First-principles data

According to PBE0@PBE, a (11-20)-oriented surface of ordered Mg0.5Zn0.5Se in P3m1, #156 (10.4 Å slab) has an ionization potential (IP) of 7.0 eV.
At the r2SCAN+D3(BJ) level, a sheet of AsSbCl3I3 in P3 (1 layer) (remark: doubtful) shows an ionization potential (IP) of 7.0 eV.